Computed values

Compound; Case; Functional; Remark; Result
HCOOH* + I* → HCOO* + HI* step on the (110) surface of Mo; -; optB88-vdW//rev-vdW-DF2; not checked against measurements; reaction energy with each species adsorbed separately 1.32 eV
bare ruthenium(0001); "reaction Ru(PhEt)(Et-chd) → Ru(PhEt)* + Et-chd* (Ru(PhEt)(Et-chd) = (1-ethyl-1,4-cyclohexadiene)(ethylbenzene)ruthenium) at a full inhibitor layer of trimethoxy(propyl)silane (bound by Si(nPr)(OMe)3 → SiC6H15O3* + ½ H2; 1.9 per nm²), less one molecule per cell,, slab cell with a surface area of 1.57 nm²"; rev-vdW-DF2//r2SCAN+rVV10; not checked against measurements; ΔEr for forming the adsorbed products from the non-interacting reactants -2.31 eV